According to a mean-field microkinetic model on optB88-vdW//rev-vdW-DF2 (worse than guessing on published processes), AB-type thermal ALD of Rh on the Rh(211) surface (A = Rh(hfac)(CO)2, B = HCOOH) (doses: 10 Pa for 2 s then 100 Pa for 10 s, with 5 s purges, hfac: hexafluoroacetylacetonate) (remark: this model missed its lab check; every site acts as a step edge in the model; the precursor already loosens a ligand as it lands; the model has no sink for the precursor's carbon, so any that stays limits growth; self-limited growth) has a net Rh deposition per ALD cycle at 300 °C of 3.9 atoms/nm² and a net Rh deposition per ALD cycle at 400 °C of 2.8 atoms/nm².
At the level of a mean-field microkinetic model on RPBE//rev-vdW-DF2 (worse than guessing on published processes), AB-type thermal RhAl ALD on Al/Rh-terminated RhAl(110) with Rh(CH2CHCH2)(CO)2 as pulse A and AlH3(N(CH3)3) as pulse B (doses: 10 Pa for 2 s then 100 Pa for 10 s, with 5 s purges) (remark: this model missed its lab check; the model has no sink for the precursor's carbon, so any that stays limits growth; growth, off the film's composition, with solid C favoured; the co-reactant alone keeps depositing its own metal; not yet steady) shows a net Rh deposition per ALD cycle at 100 °C of 0.39 atoms/nm².